| Compound | Space group | Case | Method | Remark | Result | observed |
|---|---|---|---|---|---|---|
| BaSnN3 | Pm-3m | at 3 GPa | PET-MAD-S 1.6 (machine-learned potential) | - | lowest optical phonon at the zone centre (negative if imaginary) 131.8 cm⁻¹ | - |
| LiHTaNbO6 | R3 | - | DFT (PBE) | - | volume 11.2 Å³/atom | - |
| Ba<sub>3</sub>GeSe<sub>4</sub> | Pm-3m | - | revPBE | - | shear modulus (Hill average) 19.73 GPa; Young's modulus (Hill average) 49.67 GPa; elastic constant C11 76.90 GPa; elastic constant C12 12.98 GPa; elastic constant C44 14.14 GPa | - |
| Cr<sub>2</sub>AgTe<sub>4</sub> | Fd-3m | -0.5% equibiaxial strain in (001) | DFT (PBEsol) | - | density of states within about 0.4 eV of the Fermi level 0.325 states/eV per atom; spin polarisation near the Fermi level 38.10 %; largest spin moment on one atom 2.892 μB; energy relative to the unstrained cell 0.269 meV/atom; mean in-plane stress, positive in tension -0.321 GPa | - |
| tetragonal BiSnCa4 | P4mm | cell parameters taken from Ca4AlBi | r2SCAN+rVV10 | - | calculated band gap 0.00 eV | - |
| SrPt<sub>2</sub>As<sub>2</sub> | P4/nmm | - | DFT (PBE) | - | calculated band gap 0.00 eV | band gap = 0 eV (CaBe2Ge2 type, a metal, no gap) |
| FeCo<sub>2</sub>Ni<sub>4</sub>Au | Pmm2 | -2% equibiaxial strain in (100) | DFT (PBE) | - | net magnetic moment 1.04 μB/atom | - |
| wurtzite BeO | P63mc | -0.8% uniaxial strain along [0001] | Tersoff (force field) | - | energy relative to the unstrained cell 0.725 meV/atom; uniaxial stress, positive in tension -3.926 GPa | - |
| MnZn<sub>4</sub>S<sub>5</sub> | P3m1 | P3m1 ordered phase, 10% dissimilar pairs | PBE+U | - | net magnetic moment 0.50 μB/atom | - |
| LiFeSe<sub>2</sub>O<sub>8</sub> | C2/m | - | PBE+U | - | volume 13.2 Å³/atom | - |
| Ga<sub>4</sub>As<sub>3</sub>Sb | Cm | +0.5% equibiaxial strain in (001) | DFT (PBEsol) | - | longest distance from As to its first shell of neighbours 2.496 Å; strain normal to the (001) plane -0.370 % | - |
| KMgSb | P4/nmm | - | DFT (PBEsol) | - | formation energy -0.60 eV/atom | - |
| Ba3Ti2SnO9 | Pmm2 | +1.6% uniaxial strain along [100], other dimensions held | rigid-ion Morse (force field) | doubtful | energy relative to the unstrained cell 2.402 meV/atom; uniaxial stress, positive in tension 3.539 GPa | - |
| ZrTaN<sub>2</sub> | P-3m1 | - | PET-OMat-S (machine-learned potential) | - | shear modulus (Hill average) 132.3 GPa; Young's modulus (Hill average) 339.3 GPa; elastic constant C11 394.5 GPa; elastic constant C12 138.4 GPa; elastic constant C13 204.1 GPa; elastic constant C33 492.1 GPa | - |
| W2V2Se3Te5 | P3m1 | - | DFT-LDA | doubtful: it includes the strain energy of another functional's geometry | formation energy -0.35 eV/atom | - |
| NaYZr<sub>2</sub>O<sub>6</sub> | Amm2 | - | DFT (PBE) | - | lattice constant a 8.283 Å; lattice constant b 5.741 Å; lattice constant c 5.999 Å; density 4.544 g/cm³; mean distance to the nearest neighbour 2.091 Å | - |